Computed values

Task: estimate the PBE+D3(BJ) result for ZrPtS4 (space group P2/m) (-3% uniaxial strain along [010]).
Answer: strain energy E_s 8.656 meV atom⁻¹ and uniaxial stress σ (positive in tension) -4.653 GPa

Task: estimate the EAM (force field) result for TiAl2 (space group Cmmm) (-3.6% biaxial strain in the (001) plane, other dimensions held).
Answer: strain energy E_s 45.40 meV atom⁻¹ and average in-plane stress (tensile positive) -13.43 GPa

Task: estimate the SevenNet-l3i5 (machine-learned potential) result for Ti₂Zr₃Hf₃O₁₆ (space group C2, monoclinic) (under biaxial strain of +0.5% in the (010) plane).
Answer: strain energy E_s 0.508 meV atom⁻¹ and average in-plane stress (tensile positive) 1.383 GPa

Q: What does PET-OMat-S (machine-learned potential) give for L12 GaPt₃ (space group Pm3̄m, cubic) (+1.5% strain along [111], no Poisson relaxation)?
A: The strain energy E_s is 3.251 meV atom⁻¹ and the uniaxial stress σ (positive in tension) is 4.399 GPa.

Task: estimate the PBEsol result for TaNbO5 (space group Pm) (+1% biaxial strain in the (001) plane).
Answer: strain energy E_s 3.641 meV atom⁻¹ and average in-plane stress (tensile positive) 4.573 GPa

Task: estimate the MACE-MPA-0 (machine-learned potential) result for GeSi13 (space group R3m) (-2% uniaxial strain along [1-100]).
Answer: strain energy E_s 3.278 meV atom⁻¹ and uniaxial stress σ (positive in tension) -2.551 GPa

Q: What does MACE-MPA-0 (machine-learned potential) give for layered α-lithium aluminium oxide (under biaxial strain of +1.5% in the (0001) plane)?
A: The strain energy E_s is 5.781 meV atom⁻¹ and the average in-plane stress (tensile positive) is 7.183 GPa.

Q: What does PBE+D3(BJ) give for Na₂Sb₂TeSe₃ (space group Pm, monoclinic) (under biaxial strain of -2% in the (001) plane)?
A: The strain energy E_s is 5.234 meV atom⁻¹ and the average in-plane stress (tensile positive) is -1.603 GPa.

Task: estimate the LDA result for MoWSe₂Te₂ (space group P6̄m2, hexagonal) (under biaxial strain of +2.4% in the (0001) plane).
Answer: strain energy E_s 15.04 meV atom⁻¹ and average in-plane stress (tensile positive) 4.497 GPa

Task: estimate the PET-OMat-S (machine-learned potential) result for WTiO₅ (space group Pmn2₁, orthorhombic) (under biaxial strain of -1.6% in the (001) plane).
Answer: strain energy E_s 8.291 meV atom⁻¹ and average in-plane stress (tensile positive) -6.447 GPa

Task: estimate the GFN1-xTB (tight binding) result for Sn₂Si₃ (space group Imm2, orthorhombic) (under biaxial strain of +1% in the (100) plane).
Answer: strain energy E_s 2.225 meV atom⁻¹ and average in-plane stress (tensile positive) 1.254 GPa

Q: What does PET-OMAD-S (machine-learned potential) give for Si3Ge2Sn (space group Imm2) (+1.2% biaxial strain in the (001) plane)?
A: The strain energy E_s is 2.041 meV atom⁻¹ and the average in-plane stress (tensile positive) is 1.166 GPa.

Q: What does Stillinger-Weber (force field) give for a sheet of W2MoTe2SSe3 (-1.5% biaxial strain in its plane)?
A: The strain energy E_s is 6.056 meV atom⁻¹ and the mean in-plane stress (σ_xx + σ_yy)/2 (negative in compression) is -2.062 N/m.

Task: estimate the PET-OMAD-S (machine-learned potential) result for Hf₂SrBaO₆ (space group P4/mmm, tetragonal) (under biaxial strain of +1.5% in the (001) plane, other dimensions fixed).
Answer: strain energy E_s 7.771 meV atom⁻¹ and average in-plane stress (tensile positive) 5.708 GPa

Q: What does Stillinger-Weber (force field) give for ZnCd₇S₈ (space group P3m1, trigonal) (under biaxial strain of -0.8% in the (112̄0) plane)?
A: The strain energy E_s is 1.362 meV atom⁻¹ and the average in-plane stress (tensile positive) is -1.137 GPa.

Task: estimate the PET-OMat-S (machine-learned potential) result for InGa5P6 (space group P3m1) (+3.6% shear strain between [1-100] and [11-20]).
Answer: strain energy E_s 3.745 meV atom⁻¹ and shear component of the stress tensor 1.549 GPa

Task: estimate the PET-OMat-S (machine-learned potential) result for Zr₃Hf₂N₅ (space group C2/m, monoclinic) (applied [001]–[010] shear of +3%).
Answer: strain energy E_s 5.399 meV atom⁻¹ and shear component of the stress tensor 4.872 GPa

Q: What does SevenNet-0 (machine-learned potential) give for W₂ThLaB₈ (space group Amm2, orthorhombic) (under biaxial strain of +1.5% in the (001) plane, other dimensions fixed)?
A: The strain energy E_s is 5.917 meV atom⁻¹ and the average in-plane stress (tensile positive) is 5.295 GPa.

Q: What does PBE give for sphalerite zinc telluride (under biaxial strain of -0.75% in the (001) plane)?
A: The strain energy E_s is 0.648 meV atom⁻¹ and the average in-plane stress (tensile positive) is -0.462 GPa.

Task: estimate the SevenNet-l3i5 (machine-learned potential) result for CaCu5-type Co₅La (under biaxial strain of +2% in the (0001) plane, other dimensions fixed).
Answer: strain energy E_s 8.727 meV atom⁻¹ and average in-plane stress (tensile positive) 4.624 GPa

Q: What does PET-OMAD-S+D3(BJ) (machine-learned potential) give for Ru₄GeSi₃ (space group R3, rhombohedral) (under biaxial strain of -1.5% in the (0001) plane)?
A: The strain energy E_s is 7.674 meV atom⁻¹ and the average in-plane stress (tensile positive) is -6.553 GPa.

Task: estimate the SevenNet-l3i5 (machine-learned potential) result for L12-ordered Pt₃Cu (applied [110]–[001] shear of +3.6%).
Answer: strain energy E_s 5.412 meV atom⁻¹ and shear component of the stress tensor 3.242 GPa

Q: What does LDA give for 1T-stannic selenide (space group P3̄m1, trigonal) (under biaxial strain of +2% in the (0001) plane, other dimensions fixed)?
A: The strain energy E_s is 8.646 meV atom⁻¹ and the average in-plane stress (tensile positive) is 2.676 GPa.

Task: estimate the LDA result for CaZrO3 (space group P3m1) (-1% biaxial strain in the (0001) plane).
Answer: strain energy E_s 2.733 meV atom⁻¹ and average in-plane stress (tensile positive) -3.456 GPa

Q: What does PET-OMat-S (machine-learned potential) give for Sc2YN3 (space group I4/mmm) (-0.8% biaxial strain in the (001) plane)?
A: The strain energy E_s is 1.994 meV atom⁻¹ and the average in-plane stress (tensile positive) is -3.210 GPa.

Q: What does GFN1-xTB (tight binding) give for ScGa3O6 (space group R3) (+2.25% uniaxial strain along [11-20])?
A: The strain energy E_s is 2.061 meV atom⁻¹ and the uniaxial stress σ (positive in tension) is 2.894 GPa.

Q: What does PBE+D4 give for Zn₃CdTe₄ (space group P3m1, trigonal) (+0.5% [0001] uniaxial strain)?
A: The strain energy E_s is 0.179 meV atom⁻¹ and the uniaxial stress σ (positive in tension) is 0.390 GPa.

Q: What does MACE-MPA-0 (machine-learned potential) give for W₄TaZrN₆ (space group P3m1, trigonal) (under biaxial strain of +0.5% in the (0001) plane)?
A: The strain energy E_s is 0.422 meV atom⁻¹ and the average in-plane stress (tensile positive) is 1.328 GPa.

Q: What does PET-MAD-S 1.6 (machine-learned potential) give for MoSiC2 (space group P3m1) (+1.5% biaxial strain in the (11-20) plane)?
A: The strain energy E_s is 6.835 meV atom⁻¹ and the average in-plane stress (tensile positive) is 6.442 GPa.

Task: estimate the SevenNet-l3i5+D3(BJ) (machine-learned potential) result for GaAlIn₄Se₃S₃ (space group Cm, monoclinic) (under biaxial strain of -2% in the (001) plane) (remark: doubtful: it relaxed to a cell whose proportions differ from the given one's by over 8%).
Answer: strain energy E_s 4.659 meV atom⁻¹ and average in-plane stress (tensile positive) -1.659 GPa

Q: What does PBE give for GaIn₃Cd₂O₈ (space group R3̄m, rhombohedral) (under biaxial strain of -1.6% in the (0001) plane)?
A: The strain energy E_s is 6.274 meV atom⁻¹ and the average in-plane stress (tensile positive) is -4.081 GPa.

Task: estimate the PET-OMat-S (machine-learned potential) result for CoIr₂Ru₃ (space group P3̄m1, trigonal) (+1.5% [0001] uniaxial strain).
Answer: strain energy E_s 4.810 meV atom⁻¹ and uniaxial stress σ (positive in tension) 7.395 GPa